Simulation summary

Task: estimate the r2SCAN+rVV10 result for a homoepitaxial Ir adatom on Ir(111) under 3% biaxial compressive strain.
Answer: distance to the closest Ir atom at the transition state for the easiest surface hop 2.42 angstrom, saddle-point height over the outermost atom of the clean surface, lowest-energy hopping path 2.00 angstrom, Bader charge at the transition state for the most favourable hop -0.02 e and abs(μ<sub>spin</sub>) on the adatom (Hirshfeld, easiest-hop saddle) 1.12 μB